First-principles data

Crystal  Symmetry  System  Method  Remark  Result
β-phase Ga2O3(010) surface after hydroxylation, with areal densities of 5.8 nm⁻² for terminal OH and 5.8 nm⁻² for bridging OH  -  reaction O-H* + ZrCl4 → O-ZrCl3* + HCl (first ligand exchange), 1.37 nm² cell  rev-vdW-DF2//r²SCAN+rVV10  r2SCAN+rVV10 missed its lab check on barriers; other bonds change too  transition-state energy relative to the adsorbed state 0.84 eV; relative energy of the transition state (zero = separated reactants) -1.24 eV; reverse reaction barrier relative to the adsorbed product state 0.36 eV; ΔE‡_overall, largest rise from any state to a subsequent one, desorption step included 0.88 eV
reaction Ru(PhEt)(chd)* → Ru(cyclo[C(CHCH3)CHCHCHCHCH])(chd)* + H* on Ru(0001) precovered with 5.0 O per nm²  -  1.59 nm² cell, PhEt: ethylbenzene, chd: 1,3-cyclohexadiene  harmonic transition-state theory on RPBE//rev-vdW-DF2  may be too fast, as any rise to the separated fragments isn't counted; the reactant is unbound in this method, so this means little  200 °C forward rate constant, log10(k/s⁻¹) 7.4; 300 °C forward rate constant, log10(k/s⁻¹) 8.3; 400 °C forward rate constant, log10(k/s⁻¹) 9.0
α-quartz silicon dioxide  P3_221, No. 154  Fe_Si, charge +1, spin 3/2, about C2 symmetry, nucleus: Si with 4 O at 1.59 to 1.66 Å, 3.21 Å from the atom with the most spin, mean of 2 alike  HSE  -  Voronoi spin population of the atom 0.014 electrons; atomic s spin population ρs (PAW sphere) 0.003 electrons; p-orbital spin population in the atom's PAW sphere 0.007 electrons; d-projected spin magnetization within the atom's PAW sphere 0.005 electrons
anatase TiO2 with 1 Mg for Ti and 1 interstitial Mg in 8 formula units  -  lowest arrangement found, stress-free, space group P1  HSE06 on r²SCAN+rVV10 geometries  not checked against measurements  calculated band gap Eg 3.59 eV
O on N's site in a stack of amorphous HfO2 between TiN(111) electrodes with 5.2 more O per nm²  -  3.6 Å inside the electrode from interface 1, at a site bonded to 6 Ti, 8.6×10¹³ per cm²  LAK  one site in one model; not checked against measurements  E^f at EF of the metal electrode, vs. O2 and N2 molecules -1.86 eV
a vacancy of Te beside a vacancy of Te across the layer in free-standing monolayer 2H-MoTe2  -  -  dielectric-dependent range-separated hybrid r²SCAN  -  favoured charge state q for EF in the middle of the gap 0.00 e; most positive thermodynamically stable charge 0.00 e; most negative stable charge state -1 e
a-Al2O3/a-InGaZn4O7 interface with a nearby oxygen vacancy  -  2.2 Å into the amorphous InGaZn4O7 from interface 1, at a site bonded to 4 Zn  HISS  one site in one model; a metastable level in HSE06; the glass itself may hold the carrier; a lower structure may be missing; the same calculation in HSE06 missed its lab check  ε(+2/+1) − E_VBM, a-InGaZn4O7 2.85 eV
Zr-doped InGaZnO4 (R3m, 11.1% of Ga sites substituted, 1.4×10²¹ cm⁻³)  -  crystal with Ga and Zn in separate layers, periodic array of neutral dopants, at the undoped r2SCAN lattice, no spin-orbit coupling  r²SCAN  the same calculation in HSE06 missed its lab check  EF − E_VBM 3.148 eV; optical band gap widening 1.412 eV; m*_opt (electrons) 0.474 m_e; ħω_p 1.99 eV
fcc Rh symmetric tilt Σ5 (310)/[001] GB with Cu solute  -  most stable site, one solute atom per 0.91 nm²  r²SCAN  -  shortest Cu-Rh distance from the solute 2.43 angstrom; Bader charge of solute Cu 0.21 e; magnetic moment of the Cu solute (Hirshfeld) 0.00 μB; Voronoi volume of the Cu solute 13.9 Å^3
oxygen-deficient Ga-doped rutile TiO2 (2 Ti-site Ga and 1 O vacancy in 8 f.u.)  -  lowest arrangement found, (110) film at +2% biaxial strain, space group P1, the ideal rutile cell's axes a ≤ b, single domain at 0 K and fixed strain  r²SCAN+rVV10 with PBEsol's Born charges and ε∞  this method missed its lab check; for one orientation of the dopants; the cell is polar, so this may be a frozen ferroelectric's response; undoped rutile TiO2 comes out much too soft  isotropic average of the static dielectric tensor 56.3; static out-of-plane permittivity 52.9; total (electronic + ionic) dielectric constant along a 43.9; static dielectric tensor component εbb 57.6; εc(0) 67.5
diamond cubic silicon  Fd-3m, No. 227  V_Si-Te_Si, charge +1, spin 1/2, about Cs symmetry, nucleus: Si with 4 Si at 2.34 to 2.38 Å, 5.94 Å from the atom with the most spin, mean of 2 alike  DD-PBE0 on HSE06 geometries  the isotropic part lacks core polarization  isotropic HFCC of ²⁹Si -13.6 MHz; axial spin-dipolar term b of the ²⁹Si A-tensor (A∥ = a_iso + 2b) -3.20 MHz
amorphous HfO2 with 6.7 OH per nm²  -  surface Hf atom (bonded to 6 O and H; 3.3 Å below the adsorbate-free surface's top heavy atom) beside intact adsorbed SiH3(NiPr2), coverage 0.84 per nm²  HSE06 ΔSCF on r²SCAN+rVV10 geometries  its lab check passed, but had no case like this; one small patch, and a learned potential made the glass; its calibration, in a metal, may not carry over; less sure for a transition metal in a compound  BE(Hf 4f7/2) relative to E_vac of the surface prior to adsorption (single-line experimental calibration) 20.73 eV
surface reaction Al(C2H5)3(ads) + RuCl4(ads) → Al(C2H5)3Cl(ads) + RuCl3(ads) on Al-terminated RuAl(100)  -  -  rev-vdW-DF2  this method puts whole depositions too far uphill; a pose with a barely broken bond is lower; a bond is so stretched that an adsorbate may be little more than its pieces  surface reaction energy ΔE, each adsorbate in its own cell 0.11 eV
MFM capacitor at V = 0 (film: Pca21 Hf0.5Zr0.5O2 (001), both electrodes: TiN (111) with Ti termination)  -  8 cation planes thick, ordered alloy, rock-salt TiN strained to fit the film, abrupt single-domain model, polarization counted from cubic fluorite, with 1/2 O removed for each outermost cation at its top interface, polarized toward the top interface  PBEsol with a finer k-mesh on r²SCAN+rVV10 geometries  the same calculation in HSE06 missed its lab check; the film became distorted at an interface  electron barrier height for polarization directed away from the interface 0.70 eV; EC − EF at the interface that the polarisation points towards 0.53 eV; hole barrier height for polarization directed away from the interface 3.32 eV; p-type Schottky barrier with polarisation pointing towards the interface 3.49 eV
an O vacancy near the interface of amorphous Al2O3 on amorphous In3GaZn2O8  -  2.6 Å into the amorphous In3GaZn2O8 from interface 1, total charge +1, reaction: H in the O vacancy → the vacancy + H on a nearby anion  r²SCAN  one path at one site in one model; an end point may not be fully relaxed; may include a change elsewhere in the stack; more than one step, with one saddle converged; not checked against measurements  Ea (forward) 1.29 eV
AlFI3 adsorbed on Al-terminated Al3Ti(110)  -  -  rev-vdW-DF2  -  shortest adsorbate-to-substrate F–Al bond distance 1.94 angstrom; shortest adsorbate-to-substrate I–Al bond distance 3.06 angstrom; length of the Al–F bond in the adsorbed state 1.76 angstrom; maximum Al-I bond length within the adsorbate 2.59 angstrom
CH2CHCHCCHCH(a) → CHCHCCHCH(a) + CH2(a) on the copper (111) surface  -  -  r²SCAN+rVV10//rev-vdW-DF2  not checked against measurements  surface reaction energy ΔE, each adsorbate in its own cell 1.21 eV
breakdown of SiH3CH3 already adsorbed on Si/Ti-terminated Ti5Si3(0001) into CH3* and SiH3*  -  -  harmonic transition-state theory on optB88-vdW//rev-vdW-DF2  the same calculation in rev-vdW-DF2 missed its lab check on barriers; the program warned about an electronic state; it probably has a faster way to split  200 °C forward rate constant, log10(k/s⁻¹) 1.5; 300 °C forward rate constant, log10(k/s⁻¹) 3.6; 400 °C forward rate constant, log10(k/s⁻¹) 5.0; log₁₀(k_−1/s⁻¹), reverse step, per site with θ = 1 for each reacting adsorbate, T = 300 °C -1.2; common logarithm of the reaction probability per molecule striking the surface from the gas at 300 °C 0.0
amorphous InGaZnO4  -  In atom (bonded to 6 O; 2.56 Å from the defect) at interstitial H (charge +1; as a hydroxyl; nearest metals Zn at 2.3 Å, Zn at 2.5 Å, In at 2.5 Å, In at 2.6 Å and In at 2.8 Å)  HSE06 on r²SCAN geometries  such values missed their lab check, which had only other elements; a learned potential made the glass  C_Q(¹¹⁵In) 300 MHz
hydroxylated wurtzite ZnO(0001), with 5.6 bridging OH per nm²  -  Cl atom (in AlCl2; bonded to Al) of the adsorbed product of the step O-H* + AlCl3 → O-AlCl2* + HCl, coverage 0.92 per nm²  r²SCAN on r²SCAN+rVV10 geometries  the slab has an unscreened polarization field; the product may have lower forms  ground-state Bader charge of Cl -0.83 e; final-state partial charge on Cl from Bader analysis, including the charge of the core hole 0.02 e; extra electrons in the adsorbate's Bader volumes with the core hole relative to the ground state (overestimate of charge transfer) 0.16
gas-phase reaction Al(N(CH3)2)2(MeCp) → Al(cyclo[C(CH2)CHCHCHCH])(N(CH3)2) + HN(CH3)2  -  -  transition-state theory on r²SCAN-D4//PBE0-D3(BJ) with Lindemann falloff  the same calculation in ωB97M-V missed its lab check on main-group rates; the saddle lies below the separated products  common logarithm of an upper bound to k in s⁻¹ at 300 °C, N2 bath gas at 100 Pa -1.7
Pt-substituted RhAl(110) (one Al replaced in the terminating Al/Rh plane)  -  -  BEEF-vdW on rescaled rev-vdW-DF2 geometries  the same calculation in rev-vdW-DF2 missed its lab check on pure metals  substitution energy E_sub (Pt on the Al site, elemental solid reference states) 1.72 eV; ΔE_seg (this site minus the equivalent site at 4.3 Å depth) -0.90 eV
(0001)-oriented α-Al2O3 with a hydroxylated surface, 15.3 bridge-bonded OH per nm²  -  reaction O-H* + Mo(NtBu)2(NMe2)2 → O-Mo(NtBu)2(NMe2)* + HNMe2 (first ligand exchange), 1.37 nm² cell  HSE06-D3(BJ)//r²SCAN+rVV10  not checked against measurements; includes a rearrangement after desorption; other bonds change too  E_des of the gaseous product -0.96 eV
gaseous MoO2Br2  -  name: dibromodioxomolybdenum  binary-encounter-Bethe (BEB) theory on Hartree-Fock orbitals with an ωB97M-V threshold  not checked against measurements; Hartree-Fock's electronic state may differ from DFT's  electron-impact total ionization cross section (TICS) at 100 eV 12.6 Å²; electron-impact total ionization cross section (TICS) at 200 eV 10.2 Å²; electron-impact total ionization cross section (TICS) at 500 eV 6.09 Å²; electron-impact total ionization cross section (TICS) at 1000 eV 3.73 Å²